Mo4AlC3 (molybdenum aluminum carbide) (space group P63/mmc, hexagonal), -1.5% strain applied along the [11-20] axis by PET-OMAD-S (machine-learned potential) → volume 11.6 Å³/atom
lanthanum scandium oxide (LaScO3) (space group P3m1, trigonal) by WC → electron effective mass m* 1.01 m_0
LaScTa2O8 (lanthanum scandium tantalum oxide) (space group Cm, monoclinic), -1% strain applied along the [100] axis by BLYP (remark: doubtful) → electron effective mass m* 1.53 m_0
Re2SSe2Te (space group P3m1, trigonal), fixed Sn2SSe2Te cell by rVV10 → D(E) averaged from about 0.2 eV below to about 0.2 eV above EF 0.642 states/eV per atom
MoTiNiAl6 intermetallic (space group P2, monoclinic), under 7.5 GPa by DFT-PBE → calculated Eg 0.00 eV
TiWO5 (titanium tungsten oxide) (space group I4mm, tetragonal) by DFT-PBE (remark: doubtful) → orientationally averaged effective hole mass (harmonic average) 1.419 m_0
Hg3S2Te (space group P3m1, trigonal) by WC → ΔHf -0.13 eV per atom
anatase hafnium(IV) oxide (space group I41/amd, tetragonal) by MS2 (remark: doubtful: it includes the strain energy of another functional's geometry) → total energy relative to the CaF₂-type structure -50.30 meV atom⁻¹
Ba2ScTaO6 (space group P4/mmm) by DFT-PBEsol → elastic stiffness c33 272.8 GPa, elastic stiffness c44 89.01 GPa, ν_VRH 0.240, polycrystalline longitudinal sound velocity 6.400 km s⁻¹, aggregate shear-wave velocity VS 3.744 km s⁻¹, Debye temperature ΘD from the average sound velocity 515.2 K
CaYGaO4 (space group I4mm) by DFT-r2SCAN (remark: doubtful: it includes the strain energy of another functional's geometry) → ΔHf -2.97 eV per atom
IrCoNi6Si8 (iridium cobalt nickel silicide) (space group Pm, monoclinic) by MACE-MPA-0 (machine-learned potential) → volume 12.3 Å³/atom
ReWS4 (rhenium tungsten sulfide) (space group P-6m2, hexagonal) by PBE+D3(BJ) → ΔHf -0.65 eV per atom
LaY intermetallic (space group P-6m2, hexagonal), (0001) in-plane biaxial strain of +3.6%, no out-of-plane cell relaxation by DFT-PBEsol → D(E) averaged from about 0.2 eV below to about 0.2 eV above EF 2.006 states/eV per atom, Fermi-surface average of vF 2.599 10⁵ m/s, avg. in-plane stress (+ = tension) 2.433 GPa
Bi3Sb (bismuth antimonide) (space group Pm, monoclinic), +1.5% strain applied along the [001] axis by DFT (LDA) → strain-induced change in total energy 1.306 meV atom⁻¹, σ_uniaxial (tensile > 0) 0.822 GPa
Hf3Nb3Al2C4 (hafnium niobium aluminum carbide) (space group P3m1, trigonal), under 6 GPa by DFT-PBEsol → D(E) averaged from about 0.4 eV below to about 0.4 eV above EF 0.314 states/eV per atom
SbTaC2 (space group R3m) by HSE03 → calculated minimum direct energy gap 1.892 eV
ordered ZrSe0.5S0.5 (space group Imm2, orthorhombic) by DFT-r2SCAN → volume 19.0 Å³/atom
chromium(III) nitride (CrN) (space group I4/mmm, tetragonal), applied [110]–[001] shear of +0.75% by DFT-PBEsol → magnetic moment 0.00 μ_B/atom
CoPtNi (space group Imm2), +2% biaxial strain in the (001) plane by DFT (LDA) → calculated Eg 0.00 eV
HfZrNi2Si4 (hafnium zirconium nickel silicide) (space group Pm, monoclinic), biaxially strained by +0.75% in the (001) plane by DFT (LDA) → D(E) averaged from about 0.2 eV below to about 0.2 eV above EF 0.294 states/eV per atom
MoSeTe, 2D sheet by DFT-PBE → workfunction 4.28 eV
ordered Hf0.75Ti0.25S2, 2D sheet, biaxial strain ε∥ = +2% by DFT-PBEsol → lowest optical phonon frequency at Γ (imaginary shown as negative) -69.74 cm^-1
ordered Zr0.25Ti0.75Si (space group Pm, monoclinic) by r2SCAN+rVV10 → D(E) averaged from about 0.2 eV below to about 0.2 eV above EF 0.279 states/eV per atom
In4Ga2Se5S, sheet, -0.75% biaxial strain in its plane by PBE0@PBE (remark: doubtful) → E_vac − E_VBM 6.85 eV